Computed values

r2SCAN on r2SCAN+rVV10 geometries predicts that a surface Rh atom (bonded to 9 Rh, and to Cl of the adsorbate; 0.1 Å above the adsorbate-free surface's top heavy atom) beside intact adsorbed ZrCl4 on clean Rh(111) (coverage 1.01 per nm²) has a ground-state q_Bader(Rh) of 0.07 e and a final-state partial charge on Rh from Bader analysis, including the charge of the core hole of -0.05 e.